Simulation summary

β-Si3N4(0001) with 6.0 × 10¹⁴ Si-H and 6.0 × 10¹⁴ NH cm⁻², etch step (*N)2(*NH)SiH + H2O(g) → (*N)(*NH)SiH(OH) + *NH (H2O breaking the Si-N back bond (to *N)), 1.50 nm² cell
functional: transition-state theory on HSE06-D3(BJ)//r2SCAN+rVV10
remark: r2SCAN+rVV10 missed its lab check on barriers
common logarithm of the rate in s⁻¹ per empty site for crossing the barrier from the gas at 1 Torr and 25 °C: -16.9
common logarithm of the rate in s⁻¹ per empty site for crossing the barrier from the gas at 1 Torr and 250 °C: -8.9
common logarithm of the rate in s⁻¹ per empty site for crossing the barrier from the gas at 1 Torr and 600 °C: -4.5
log₁₀ of the surface reaction rate constant k (s⁻¹) from the adsorbed state at 25 °C: -12.2
log₁₀ of the surface reaction rate constant k (s⁻¹) from the adsorbed state at 250 °C: -2.0
log₁₀ of the surface reaction rate constant k (s⁻¹) from the adsorbed state at 600 °C: 3.5

amorphous mixed oxide of indium, gallium and zinc in the atomic proportions 2:3:1, O atom (bonded to 2 In and 1 Ga; 3.11 Å from the defect) at an O vacancy (charge +2; the missing O was bonded to 2 In and 2 Ga; nearest metals Ga at 2.1 Å, In at 2.3 Å, Ga at 2.4 Å, In at 2.7 Å and Ga at 3.3 Å)
functional: LAK on r2SCAN geometries
remark: such values missed their lab check; a learned potential made the glass
¹⁷O quadrupole coupling constant (C_Q): -4.32 MHz

alpha-quartz SiO2, Be incorporated on the Si sublattice, charge -1, spin 1/2, about C1 symmetry, nucleus: Si with 4 O at 1.61 Å, 4.25 Å from the atom with the most spin
functional: PBEsol on HSE06 geometries
remark: the isotropic part lacks core polarization
Si-29 contact hyperfine constant: -3.00 MHz
²⁹Si anisotropic hyperfine parameter b (with A∥ = a + 2b): -0.41 MHz

β-Ga2O3, Pb incorporated on the Ga sublattice, on the Ga site with 6 O neighbours at a mean 2.00 Å, net spin 1 μB at charge 0 and 0 μB at charge -1
functional: HISS
remark: one charge is never the lowest (negative U); the host also self-traps holes; such values missed their lab check
vertical emission energy for radiative capture of a hole by the defect in charge state -1: 2.72 eV
Franck-Condon photoionization energy for hole release from charge 0: 5.17 eV